First-principles data

r2SCAN predicts that rhombohedral BiPd3Mg4 in R-3m has a central 80% width of the occupied Pd d PDOS of 2.40 eV.